{"formula": "bare Ru(0001)", "case": "pivalic acid adsorbed, 1.01 nm² cell", "xc": "r²SCAN+rVV10", "nearest-neighbor distance from the molecule's O to surface Ru [Å]": 2.13, "largest relative O–H bond length change (elongation) in the adsorbed molecule [%]": 4, "net molecular charge in the adsorbed state (Bader partitioning) [e]": -0.05}